Simulation summary

A Si atom (in Cl3Si; bonded to 3 Cl, and to O of the surface) of reacted SiCl4 (split into Cl3Si (on O) and Cl (on Al)) on OH-terminated α-Al<sub>2</sub>O<sub>3</sub>(1-102) with terminal and bridging OH densities of 4.1 and 4.1 nm⁻², respectively (adsorbate coverage of 0.82 per nm²) was studied in PBEsol ΔSCF on r2SCAN+rVV10 geometries (remark: its lab check passed, but had no case like this; other products may be lower), where its Si 2p3/2 core ionization energy (relative to the vacuum level of the surface with no adsorbate, calibrated using one experimental peak) equals 109.13 eV.
A Si atom (bonded to 3 Cl and Si) of intact adsorbed Si2Cl6 on HfO<sub>2</sub>(-111) (monoclinic, clean surface) (adsorbate coverage of 0.76 per nm²) was studied in r2SCAN ΔSCF on r2SCAN+rVV10 geometries (remark: its lab check passed, but had no case like this; at best metastable, as a reacted form is lower), where its Si 2p3/2 core ionization energy (relative to the vacuum level of the surface with no adsorbate, calibrated using one experimental peak) equals 107.61 eV.
Within HSE06 ΔSCF on r2SCAN+rVV10 geometries, a surface Si atom (bonded to 3 N, and to F of the adsorbate; 0.3 Å below the adsorbate-free surface's top heavy atom; one of 3 alike) beside the adsorbed product of the step WF5* → WF4* + F* (earlier: WF6 dissociates at its bond to F) on bare (0001)-oriented β-Si<sub>3</sub>N<sub>4</sub> surface (adsorbate coverage of 0.67 per nm²) (remark: its lab check passed, but had no case like this; the surface is metastable, as it has a lower form; the product may have lower forms) is found to have a Si 2p3/2 core ionization energy (relative to the vacuum level of the surface with no adsorbate, calibrated using one experimental peak) of 108.16 eV and a Si 2p3/2 binding energy shift relative to the substrate peak of 1.35 eV.
Within HSE06 ΔSCF on r2SCAN+rVV10 geometries, a Si atom (bonded to 3 H and N, and to 2 O of the surface) of intact adsorbed trisilylamine on hydroxylated monoclinic ZrO<sub>2</sub>(-111) surface (4.5 bridging OH/nm²) (adsorbate coverage of 0.75 per nm²) (remark: its lab check passed, but had no case like this) is found to have a Si 2p3/2 core ionization energy (relative to the vacuum level of the surface with no adsorbate, calibrated using one experimental peak) of 105.62 eV.
Within RPBE ΔSCF on r2SCAN+rVV10 geometries, a surface Si atom (bonded to Si and 4 Ti, and to Ti of the adsorbate; level with the adsorbate-free surface's top heavy atom; one of 2 alike) beside intact adsorbed TiI4 on bare C54-TiSi2(001) (coverage 0.64 per nm²) (remark: its lab check passed, but had no case like this; the thin slab distorts; the surface is metastable, as it has a lower form; partly dissociated, with a bond stretched by over 18%) is found to have a Si 2p3/2 core-level binding energy (CLBE, Fermi-level reference, aligned to one measured peak) of 99.15 eV and a Si 2p3/2 binding energy shift relative to the substrate peak of 0.07 eV.
A Si atom (in C5H16NSi2; bonded to N and 3 C) of reacted SiMe3(NHSiMe3) (split into C5H16NSi2 (on Al and N) and CH3 (on Al)) on clean AlN(10-10) (adsorbate coverage of 0.59 per nm²) was studied in r2SCAN ΔSCF on r2SCAN+rVV10 geometries (remark: its lab check passed, but had no case like this; other products may be lower), where its Si 2p3/2 core ionization energy (relative to the vacuum level of the surface with no adsorbate, calibrated using one experimental peak) equals 106.15 eV.
A surface Si atom (bonded to 3 Si, and to C of the adsorbate; 0.1 Å above the adsorbate-free surface's top heavy atom) beside reacted CO (inserted into a surface Si-Si bond) on bare silicon (111) in the adatom and rest-atom (2×2) reconstruction (adsorbate coverage of 0.65 per nm²) was studied in r2SCAN ΔSCF on r2SCAN+rVV10 geometries (remark: the real surface's full reconstruction is left out; other products may be lower), where its Si 2p3/2 core ionization energy (relative to the vacuum level of the surface with no adsorbate, calibrated using one experimental peak) equals 104.55 eV, its Si 2p3/2 binding energy shift relative to the substrate peak equals 0.48 eV, its initial-state contribution to the substrate-referenced silicon 2p3/2 binding-energy shift equals 0.68 eV and its final-state component of the Si 2p3/2 CLS (referenced to the substrate line) equals -0.20 eV.